According to DFT-PBE, a 2D sheet of GeBi2Te4 has a computed min. direct gap of 1.189 eV.